DFT results

slab model of the monoclinic Hf0.5Zr0.5O2 (001) surface (P21/c, free-standing, 8 cation layers), ordered in alternate Hf and Zr planes, lattice relaxed in the film plane, areas from the initial cut, zero adsorbate coverage / r²SCAN+rVV10 (remark: not checked against measurements) / mean cation Bader charge in cation layer 7 (counted from the face with the higher vacuum level) 2.66 e / mean cation Bader charge in cation layer 8 (counted from the face with the higher vacuum level) 2.60 e
a free-standing (011) film of 8 cation layers cut from polar orthorhombic (Pca21) HfO2, polar axis c, with 3 NH3 taken up on each face per 37 Å² cell / r²SCAN+rVV10 (remark: not checked against measurements) / mean cation Bader charge in cation layer 7 (counted from the polarization's positive face) 2.65 e / mean cation Bader charge in cation layer 8 (counted from the polarization's positive face) 2.63 e